α-cristobalite SiO2(101) with a single-silanol density of 4.9 nm⁻², band of the C-H stretch of CH3 bonded to N (the higher in wavenumber of 2 such; one mode per cell) at the reacting site after the step Hf-O-H* + Zr(NMe2)4 → Hf-O-Zr(NMe2)3* + HNMe2 (earlier: HfCl4 binds at O-H and loses Cl as HCl, then H2O replaces the grafted group's Cl with OH, releasing HCl (three times)), cell area 1.6 nm² by r2SCAN+rVV10 (remark: such values missed their lab check in r2SCAN+rVV10; the product may have lower forms) -> harm. freq. 3013 cm-1, Morse-corrected vibrational frequency 2883 cm-1, harmonic wavenumber with deuterium substituted for hydrogen 2221 cm-1